Simulation summary

ZrO$_2$ in the tetragonal P42/nmc structure with Ba replacing 3.12% of the cations, charge-balanced by vacancies on 1.56% of the O sites, epitaxially strained to the (001) plane of the polar phase at 0% biaxial strain, in its own lowest-energy orientation, single Zr$_{31}$BaO$_{63}$ SQS by r2SCAN+rVV10 (remark: this method missed its lab check; linear only in small fields) => average low-frequency dielectric constant at constant strain 54.3, static κ normal to the film at fixed strain, in-plane fourfold axis 66.5, lowest eigenvalue of the clamped static dielectric tensor 20.9, intermediate principal static dielectric constant (strain-clamped) 66.4, largest principal static dielectric constant at fixed strain 75.7
cyclo[C(C)CCC(C)CHCH] adsorbed on Ru(10-15) by rev-vdW-DF2 => net adsorbate charge (Bader partitioning of the electron density) -1.88 e, adsorption-induced work function shift Δφ for a surface area of 1.35 nm² per adsorbate -0.26 eV, highest harmonic wavenumber of the adsorbate 3050 1/cm
tetragonal BaTiO$_3$(001) film (space group P4mm) between two short-circuited RuO$_2$-terminated SrRuO$_3$(001) electrodes, 17 cation planes thick, ending in BaO, cubic perovskite SrRuO3 strained to fit the film, abrupt single-domain model, with Ca in place of all the outermost cations at its top interface, polarized away from the top interface by r2SCAN+rVV10 (remark: not checked against measurements; a band edge is near the Fermi level in r2SCAN+rVV10, so carriers may spill into the film) => normal component of the zero-field polarisation for the structure at the film's mid-thickness 22.2 μC/cm²
(3-aminopropyl)triethoxysilane adsorbed on bare Co(0001), coverage 0.68 per nm², intact by vdW-DF2 (remark: the same calculation in r2SCAN+rVV10 missed its lab check; at best metastable, as a reacted form is lower in r2SCAN+rVV10) => adsorbate binding energy E$_b$ (more negative = stronger binding) -1.33 eV
H$_2$O adsorbed on amorphous Si$_3$N$_4$ with 4.3 NH$_2$ and 4.3 NH per nm², molecularly adsorbed at 0.86 per nm² by RPBE-D3//r2SCAN+rVV10 (remark: not checked against measurements; one small patch, and a learned potential made the glass; the surface is metastable, as it has a lower form) => adsorbate binding energy E$_b$ (more negative = stronger binding) -0.70 eV
amorphous Al2O3 with 7.2 OH per nm², bis(cyclopentadienyl)dimethylhafnium adsorbed, 1.11 nm² cell, gas at 10 Pa by transition-state theory on r2SCAN+rVV10 (remark: not checked against measurements; includes a surface proton's move; one patch of a glass that a learned potential made; the slab has a lower form) => log10 of the equilibrium fractional coverage by the intact molecule at 250 °C, ignoring reactions -7.2
Si(111) with a monolayer of F (one on each outermost Si atom), etch step (*Si)2SiF2 + HCl(g) → (*Si)SiClF2 + *SiH (HCl breaking the Si-Si back bond; once the site has reacted with 1 F2), A$_{cell}$ = 1.15 nm² by HSE06-D3(BJ)//r2SCAN+rVV10 (remark: r2SCAN+rVV10 missed its lab check on barriers; an adsorbed atom starts beneath the surface; other bonds change too) => reverse barrier height 2.05 eV
substitutional F at the Co site 4.1 Å below the Al/Co-terminated CoAl(110) surface, F shifts off the site during geometry optimization by BEEF-vdW on rescaled rev-vdW-DF2 geometries (remark: the same calculation in rev-vdW-DF2 missed its lab check on pure metals) => substitution energy with F referenced to HF(g) − ½ H$_2$(g) and Co to ferromagnetic bulk Co 2.61 eV
AlH$_3$–N(CH$_3$)$_3$ bond cleavage in adsorbed AlH$_3$(N(CH$_3$)$_3$), leaving AlH$_3$* and N(CH$_3$)$_3$*, on the Al/Sc-terminated (111) surface of Al$_3$Sc by optB88-vdW//rev-vdW-DF2 (remark: this method puts whole depositions too far uphill) => energy change of the surface reaction, each species adsorbed on its own -0.02 eV
gaseous NiBr(NH2)⁺, doublet, cation of: amidobromonickel by B2GP-PLYP-D3(BJ)//ωB97X-D3(BJ) (remark: a ground state's spin is unsure) => electronic energy difference E(quartet) − E(doublet) 0.00 eV
amorphous multicomponent oxide with In, Ga and Zn cations in a mole ratio of 2:2:1, O atom (bonded to 2 In and 1 Ga at 1.85 to 2.19 Å), sample 1, generated by quenching, no defect introduced by LAK on r2SCAN geometries (remark: such values missed their lab check; a learned potential made the glass) => C_Q(¹⁷O) 3.20 MHz
amorphous SiO$_2$ surface with an OH density of 4.1 nm⁻², reaction Mo(CO)6 → Mo(CO)5* + CO at a full inhibitor layer of benzotriazole (bound by benzotriazole + OH* → C6H4N3* + H2O; 2.1 per nm²), less one molecule per cell,, in-plane cell area 1.45 nm² by ωB97M-V//r2SCAN+rVV10 (remark: not checked against measurements; one patch of a glass that a learned potential made; the reference layer relaxed to a lower form; the slab has a lower form) => transition-state level, with the zero of energy at the separated reactants 0.64 eV, activation energy from the adsorbed state 1.27 eV, E$_{TS}$(inhibited) − E$_{TS}$(uninhibited), each at its best site 0.42 eV, energy change of reaction from isolated reactants to adsorbed products -0.05 eV, reaction energy to the fully separated products, referenced to the separated reactants 0.24 eV
a-InGaZnO$_4$ model prepared by cooling at 3 K/ps, In atom (bonded to 5 O and 1 H; to 5 O without the defect; 1.86 Å from the defect) at interstitial H (charge -1; as H on metal; nearest metals Zn at 1.8 Å, In at 1.9 Å, Zn at 2.5 Å, In at 3.4 Å and Zn at 3.5 Å) by LAK on r2SCAN geometries (remark: such values missed their lab check, which had only other elements; a learned potential made the glass; usually not the lowest form at this charge; includes a lasting rearrangement of the glass; the sign means little, as η is near 1) => C_Q (e²qQ/h) of ¹¹⁵In -141 MHz
gaseous WF4(NH2), name: amidotetrafluorotungsten by ωB97X-D3(BJ) => maximum Hirshfeld spin population ρ$_s$(F) 0.08, amido ligand spin population (Hirshfeld) 0.04
aluminum (100) surface, bare before adsorption, with 6.3 × 10¹⁴ F atoms/cm² adsorbed, removal of one surface atom as AlF(g), 1.27 nm² slab cell by RPBE//r2SCAN+rVV10 (remark: not checked against measurements; a rebuilt layer, which a real surface needn't reach; an upper bound) => ΔE$_{rem}$ (minimum over sites found, any ligands supplied by the surface) 2.02 eV
AlN(10$\bar{1}$0) clean surface, reaction SiH4(g) → SiH3* + H* (dissociative adsorption; SiH3 goes to the Al atom and H to the N atom) at two top atoms that surface each other across a trough (bare Al and bare N), in-plane supercell area 1.23 nm² by r2SCAN+rVV10 => length of the newly formed Si-Al bond in the product 2.52 Å, length of the newly formed H-N bond in the product 1.02 Å